Q: What does HSE06 on r2SCAN geometries give for InGaZnO4:Sb (R3m, 11.1% substitution on the Zn site, [Sb] = 1.4×10²¹ cm⁻³) (Ga and Zn ordered into separate layers, periodic impurities in the neutral charge state, lattice vectors from r2SCAN before doping, SOC off) (remark: not checked against measurements)?
A: The mean energy of the Sb p level in the conduction band (above the valence band edge) is 6.23 eV, the bottom of the Sb p level in the conduction band (above the valence band edge) is 6.17 eV, the top of the Sb p level in the conduction band (above the valence band edge) is 6.28 eV, the filling of the Sb p level in the conduction band is 0.0 % and the share on Sb of the Sb p level in the conduction band is 30 %.

Task: estimate the TASK on r2SCAN geometries result for InGaZnO4:Sb (R3m, 11.1% substitution on the In site, [Sb] = 1.4×10²¹ cm⁻³) (Ga and Zn ordered into separate layers, periodic impurities in the neutral charge state, lattice vectors from r2SCAN before doping, SOC off) (remark: not checked against measurements).
Answer: mean energy of the Sb p level in the conduction band (above the valence band edge) 5.98 eV, bottom of the Sb p level in the conduction band (above the valence band edge) 5.72 eV, top of the Sb p level in the conduction band (above the valence band edge) 6.26 eV, filling of the Sb p level in the conduction band 0.0 % and share on Sb of the Sb p level in the conduction band 39 %